DFT results

| Formula | Symmetry | Case | Method | Defect formation energy [eV] |
|---|---|---|---|---|
| RhCo3 | P63/mmc, no. 194 | neutral C at an interstitial site (C_i), 24-atom supercell, Co-rich conditions | DFT-r2SCAN | 1.0 |